First-principles data

## NOF (P2₁2₁2₁), element: N
BSE on r²SCAN results
BSE core-exciton binding energy of the first N K-edge peak: 8.3 eV
nitrogen K-edge XANES linear dichroic signal: 17.31 Mb

## orthorhombic SnZnN₂ (Pna2₁), element: N, site: N2
BSE on r²SCAN results
BSE core-exciton binding energy of the first N K-edge peak: -2.1 eV
nitrogen K-edge XANES linear dichroic signal: 1.83 Mb